Computed values

low-cristobalite SiO$_2$(101) (single-silanol coverage: 4.9 nm⁻²), band of the Si-O stretch of OH bonded to Si (mixed with the motion of the slab's own bonds; the lower in wavenumber of 2 such; one mode per cell) at the reacting site after the step O-SiMe3* + AlMe2(OiPr) → O-AlMe(OiPr)* + SiMe4 (earlier: SiMe3(NMe2) binds at O-H and loses NMe2 as HNMe2), cell area 1.6 nm² / r2SCAN+rVV10 (remark: not checked against measurements; the product may have lower forms) / infrared intensity per cell for polarization perpendicular to the surface 62 km/mol